Computed values

Task: estimate the r²SCAN result for the (-111) face of Y$_5$Th$_3$B$_{20}$ (No. 1).
Answer: surface energy γ 1.61 J/m2